{"compound": "Bi6FeNb3O18", "space_group": "P1, #1", "method": "r2SCAN+U", "d_NN(Nb–O) [Å]": 1.83, "d_NN(Fe–O) [Å]": 1.88, "d_NN(Bi–O) [Å]": 2.15}
{"compound": "CsBr2F", "space_group": "P4/mmm, #123", "method": "r2SCAN+rVV10", "nearest-neighbour Br–Br distance [Å]": 2.37, "d_NN(Br–F) [Å]": 2.46, "d_NN(Cs–F) [Å]": 2.97}
{"compound": "H9Si3N", "space_group": "P-1, #2", "method": "r2SCAN+rVV10", "d_NN(H–Si) [Å]": 1.48, "d_NN(N–Si) [Å]": 1.73}
{"compound": "Hf2CoCu", "space_group": "Fm-3m", "method": "r²SCAN", "d_NN(Hf–Co) [Å]": 2.77, "d_NN(Hf–Cu) [Å]": 2.77}